Computed values

isolated neutral Be–Be atom pair, lowest electronic state found, spin-unrestricted
functional: scalar-relativistic r2SCAN
expectation value of S² (1.2 Å apart): 2.03
expectation value of S² (1.3 Å apart): 2.01
expectation value of S² (1.4 Å apart): 2.00
expectation value of S² (1.5 Å apart): 2.04
expectation value of S² (1.6 Å apart): 2.05
expectation value of S² (1.8 Å apart): 2.05

vitreous Si₄O₅N₂, reaction Si-N + H2O → Si-OH + H-N of one molecule with one Si-N bond, lowest found in a search over such bonds
functional: r2SCAN on r2SCAN+rVV10 geometries
remark: the same calculation in r2SCAN+rVV10 missed its lab check on reaction energies; a learned potential made the glass
reaction energy (from the free gas and the empty glass, negative if favourable): -2.39 eV